First-principles data

Q: What does HSE06@PBE give for Hf$_{2}$ZrSe$_{6}$ (R$\bar{3}$)?
A: The theoretical band gap E$_{g}$ is 0.98 eV.

Task: estimate the PBE0@PBE result for YLuO$_{3}$ (C2/m).
Answer: theoretical band gap E$_{g}$ 6.66 eV

Task: estimate the HSE06@PBE result for wurtzite MgTe (10$\bar{1}$0) (P6$_{3}$mc) (d$_{slab}$ = 16.0 Å).
Answer: theoretical band gap E$_{g}$ 3.16 eV
In the lab, bulk MgTe (β, wurtzite, P63mc) shows a band gap of 3.49 eV (direct).

Task: estimate the PBEsol result for cristobalite-type GeO$_{2}$ (100) (P4$_{1}$2$_{1}$2) (d$_{slab}$ = 9.9 Å).
Answer: theoretical band gap E$_{g}$ 3.21 eV
Experiment gives bulk GeO2 (rutile, P42/mnm) a band gap of 4.68 eV.

Q: What does PBE give for the (11-20) surface of Hf2PtNiGe2 (R3m) (4.2 Å film)?
A: The theoretical band gap E$_{g}$ is 0.25 eV.

Q: What does GW (G0W0 from PBE) give for LiGaS$_{2}$ (C2)?
A: The theoretical band gap E$_{g}$ is 2.73 eV.
Measurements on LiGaS2 (Pna21) find a band gap of 4.15 eV.

Task: estimate the PBEsol result for Sc$_{2}$Pt (001) (Pnma) (d$_{slab}$ = 8.3 Å).
Answer: theoretical band gap E$_{g}$ 0.00 eV

Task: estimate the PBEsol result for HfSiO$_{4}$ (010) (Cmmm) (d$_{slab}$ = 13.0 Å).
Answer: theoretical band gap E$_{g}$ 1.47 eV
As measured, bulk HfSiO4 (amorphous) has a band gap of 6.0 eV.